Computed values

Within DFT (PBE), ZrTaHfN₃ [P3m1, trigonal] is found to have a calculated band gap of 0.00 eV.